Simulation summary

formula & symmetry & system & method & remark & ΔE$_f$ [eV] \\
\hline
ordered Si$_{2.25}$Ge$_{0.75}$N$_4$ & P1, no. 1 & neutral nitrogen vacancy (site 3 of 16), 28-atom cell, from the pure elements & PBE & - & 5.34 \\
AlHf$_6$SiC$_4$ & P$\bar{6}$m2, no. 187 & neutral interstitial silicon, 36-atom cell, from the pure elements & PBE & - & 0.08 \\
ordered Sb$_2$S$_{0.5}$Te$_{2.5}$ & P1, no. 1 & neutral antimony vacancy (site 2 of 4), 30-atom cell, from the pure elements & PET-OMAD-S+D3(BJ) (machine-learned potential) & - & 1.22 \\
Ti$_2$CN & R$\bar{3}$m, no. 166 & neutral antisite nitrogen on the carbon sublattice, 28-atom cell, from the pure elements & PET-MAD-S 1.6 (machine-learned potential) & - & -1.81 \\
W$_2$Ge$_3$ & I4/mmm, no. 139 & neutral germanium vacancy (14-fold site), 25-atom cell, Ge-rich & PBEsol & - & 1.86 \\
ZnMg$_5$O$_6$ & C2/m, no. 12 & neutral oxygen vacancy (next to 4 Mg and 2 Zn), 24-atom cell, from the pure elements & r²SCAN & - & 6.18 \\
GeSi$_2$N$_4$ & Pm, no. 6 & neutral silicon vacancy (site 1 of 4), 28-atom cell, from the pure elements & SevenNet-l3i5 (machine-learned potential) & - & 10.93 \\
Cu3Al & Pmmn & neutral Cu-on-Al antisite, 32-atom cell, Al-rich & r²SCAN & - & 1.09 \\
C (carbon) & I4$_1$/amd, no. 141 & neutral oxygen interstitial, under -1% of biaxial strain in the (001) plane, 32-atom cell, from the pure elements & PBEsol & - & 8.04 \\
CuZrSiAs & P4/nmm, no. 129 & neutral copper vacancy, 32-atom cell, from the pure elements & LDA & doubtful: it includes the strain energy of another functional's geometry & 0.34 \\
GaAlO3 & R3 & neutral O interstitial, 40-atom cell, from the pure elements & SevenNet-l3i5+D3(BJ) (machine-learned potential) & - & 2.21 \\
NbTaMgO$_6$ & P$\bar{4}$2$_1$m, no. 113 & neutral magnesium vacancy, 36-atom cell, from the pure elements & PBEsol & - & 8.98 \\
CoVSi & I$\bar{4}$m2, no. 119 & neutral cobalt vacancy, under -1% of biaxial strain in the (001) plane (on the ordered crystal's own axes), 24-atom cell, from the pure elements & SevenNet-0 (machine-learned potential) & - & 1.02 \\
Hf2ZrCN2 & Imm2 & neutral Hf vacancy (site 1 of 2), 30-atom cell, from the pure elements & PBEsol & - & 4.65 \\
NbTiBa$_2$O$_6$ & P4/mmm, no. 123 & neutral barium vacancy, 30-atom cell, from the pure elements & r²SCAN & - & 4.11 \\
ordered Ga$_{0.5}$Al$_{0.5}$N & P3m1, no. 156 & neutral antisite aluminum on the gallium sublattice (site 1 of 3), 48-atom cell, from the pure elements & PBEsol & doubtful: it includes the strain energy of another functional's geometry & -1.86 \\
perovskite-type rubidium niobate & Amm2, no. 38 & neutral rubidium vacancy, 30-atom cell, from the pure elements & PBE & doubtful: it includes the strain energy of another functional's geometry & 3.94 \\
W4Ge3Si5 & Cm & neutral Si-on-Ge antisite (site 1 of 3), 36-atom cell, from the pure elements & PET-OMAD-S (machine-learned potential) & - & -0.65 \\
Ga3PAsSb & Imm2 & neutral P-on-Sb antisite, 30-atom cell, from the pure elements & PBEsol & - & -0.69 \\
ZrTi3Si4 & Pm & neutral Ti vacancy (site 2 of 3), 32-atom cell, from the pure elements & PBE & - & 3.10 \\
SnO (tin monoxide) & Pmn2$_1$, no. 31 & neutral hydrogen interstitial, under +2.4% of biaxial strain in the (010) plane, 32-atom cell, Sn-rich & rVV10 & - & 1.03 \\
SnGe$_3$Si$_2$N$_8$ & Pm, no. 6 & neutral nitrogen vacancy (site 2 of 8), 28-atom cell, from the pure elements & r²SCAN & doubtful: it includes the strain energy of another functional's geometry & 2.06 \\
Ga$_4$PN$_3$ & P$\bar{4}$3m, no. 215 & neutral phosphorus vacancy, 64-atom cell, from the pure elements & r²SCAN & - & 1.91 \\
ordered Sn$_{0.25}$Si$_{0.25}$Ge$_{0.5}$ & Pm, no. 6 & neutral germanium vacancy (site 6 of 6), 24-atom cell, from the pure elements & r²SCAN & doubtful: it includes the strain energy of another functional's geometry & 1.80 \\
ordered SnS$_{1.25}$Se$_{0.75}$ & Cm, no. 8 & neutral sulfur vacancy (site 2 of 3), 24-atom cell, from the pure elements & PBEsol & - & 1.57 \\
Sc$_4$COCl$_4$ & - & neutral chlorine vacancy (site 1 of 2) in a sheet, 20-atom cell, from the pure elements & PET-OMat-S (machine-learned potential) & - & 3.88 \\
Sn$_3$GeSi$_8$ & Cm, no. 8 & neutral silicon vacancy (site 1 of 8), 36-atom cell, from the pure elements & MACE-MPA-0 (machine-learned potential) & - & 1.39 \\
In$_3$AlSbAs$_3$ & R3m, no. 160 & neutral antisite aluminum on the indium sublattice, 32-atom cell, from the pure elements & PBE & doubtful: it includes the strain energy of another functional's geometry & -0.58 \\
Ge7C & P-3m1 & neutral Ge interstitial, 48-atom cell, Ge-rich & PBEsol & - & -0.70 \\
MgZn2O3 & P31m & neutral Mg-on-Zn antisite (site 2 of 2), 36-atom cell, from the pure elements & r²SCAN & doubtful: it includes the strain energy of another functional's geometry & -2.52 \\
PtHfSe$_2$Te$_2$ & P3m1, no. 156 & neutral interstitial tellurium, 24-atom cell, from the pure elements & optB88-vdW & doubtful: it includes the strain energy of another functional's geometry & 3.27 \\
In3AsSb2 & P3m1 & neutral Sb vacancy (site 1 of 2), 24-atom cell, from the pure elements & PBE & doubtful: it includes the strain energy of another functional's geometry & 1.68 \\